First-principles data

[PBE] PtFe in No. 166, (10-10) surface plane, 4.7-Å-thick slab: average nearest-neighbor distance ⟨dNN⟩ = 2.519 angstrom, slab thickness between the outermost nuclei = 3.571 angstrom, minimum atomic pair distance r_min = 2.433 angstrom
[PBE] Cu2InGaO4 in No. 164: cell parameter a = 3.189 angstrom, unit cell dimension c = 11.68 angstrom
[PBE] HfVNiSi2 in I-4m2, (100) surface, 5.6 Å film: WF = 4.24 eV
[PBEsol+D3(BJ)] Mg4Zn3O7 in No. 12, neutral O vacancy (V(O)) (site 4 of 4), 56 atoms per supercell, pure elements as reference (remark: doubtful: it includes the strain energy of another functional's geometry): E_f = 5.41 eV
[PET-MAD-S 1.6 (machine-learned potential)] TiNb3Al2C2 in No. 156, neutral Ti vacancy (V(Ti)), 32 atoms per supercell, pure elements as reference: E_f = 4.80 eV
[PBEsol+D3(BJ)] BiSbTe3 in No. 160, nanosheet, 1-layer: CBM depth below vacuum = 4.35 eV
[PBEsol] Cd4HgTe5 in No. 44, (100) surface plane, 4.6-Å-thick slab: VBM depth below vacuum = 5.29 eV
[SevenNet-0+D3(BJ) (machine-learned potential)] MoSSe in No. 187, neutral S vacancy (V(S)), 24 atoms per supercell, pure elements as reference: E_f = 3.39 eV